DFT results

crystal & theory & remark & bond dissociation energy at 0 K [eV] \\
\hline
the gas-phase dissociation GaI → Ga + I & ωB97M-V//ωB97X-D3(BJ) & not checked against measurements & 3.34 \\